Co6ZrSi4 (space group P-6m2), neutral Si-on-Co antisite (12-fold site), 33-atom cell | PBEsol | N(E) within ~0.4 eV of EF: 0.624 states/eV per atom
Mg4PdZn2 (space group R-3m), Pb substituting for Mg (7-fold site), 1 in 16 | MS-B86bl | N(E) within ~0.4 eV of EF: 0.327 states/eV per atom
Mo14NbTi (space group Cmmm, no. 65), neutral Nb antisite on the Mo site (NbMo) (site 3 of 6), 32 atoms per supercell | r2SCAN+SOC | N(E) within ~0.4 eV of EF: 0.524 states/eV per atom
Sb2VZr6 (space group P31m, no. 157), substitutional Si impurity at the Sb site (Si_Sb), 1 out of 6 | HSE06 | N(E) within ~0.4 eV of EF: 0.620 states/eV per atom
Al3RhRu2 (space group P4/mmm, no. 123), substitutional Mn impurity at the Rh site (MnRh), 1 out of 4 | AM05 | N(E) within ~0.4 eV of EF: 0.575 states/eV per atom | spin polarization near the Fermi level: -9.05 % | total spin moment per cell: 3.442 μ_B | largest on-site spin moment: 3.021 μ_B
NbNi2Ti (space group Imma, no. 74) | rev-vdW-DF2 | N(E) within ~0.4 eV of EF: 0.751 states/eV per atom
AgInSn2Te4 (space group P2/m, no. 10), neutral Sn antisite on the Te site (SnTe) (next to 1 Ag, 2 In and 3 Sn), 32 atoms per supercell | HSE06 | N(E) within ~0.4 eV of EF: 0.307 states/eV per atom
N2YZr (space group P4/mmm, no. 123) | rev-vdW-DF2 | N(E) within ~0.4 eV of EF: 0.242 states/eV per atom
AlCoCu (space group P21/m, no. 11) | AM05 | N(E) within ~0.4 eV of EF: 0.881 states/eV per atom | spin polarization near the Fermi level: -57.10 % | largest on-site spin moment: 1.317 μ_B
AuNNiSr2 (space group P4/mmm, no. 123), neutral N vacancy (VN), 30 atoms per supercell | PBEsol | N(E) within ~0.4 eV of EF: 0.542 states/eV per atom
CoTa2 (space group I4/mcm, no. 140), substitutional Zr impurity at the Ta site (ZrTa), 1 out of 16 | TM | N(E) within ~0.4 eV of EF: 0.940 states/eV per atom
AlAs2Ga2N (space group P3m1, no. 156) | AM05 | N(E) within ~0.4 eV of EF: 0.089 states/eV per atom
C6NbSi2VW2 (space group Cm, no. 8) | PBEsol | N(E) within ~0.4 eV of EF: 0.373 states/eV per atom
Ag2Au3In3 (space group C2/m, no. 12), neutral Au antisite on the In site (AuIn) (next to 3 Ag, 5 Au and 2 In), 24 atoms per supercell | OFR2 | N(E) within ~0.4 eV of EF: 0.320 states/eV per atom
Ge2Si2TaTi3 (space group Pmm2, no. 25), neutral Ta antisite on the Ge site (TaGe) (site 1 of 2), 32 atoms per supercell | vdW-DF2 | N(E) within ~0.4 eV of EF: 0.657 states/eV per atom
NiAl2O4 (nickel(II) aluminate) (space group I41/amd, no. 141), substitutional Ru impurity at the Al site (RuAl), 1 out of 8 | LDA | N(E) within ~0.4 eV of EF: 0.542 states/eV per atom | spin polarization near the Fermi level: -82.32 % | total spin moment per cell: 8.938 μ_B | largest on-site spin moment: 1.563 μ_B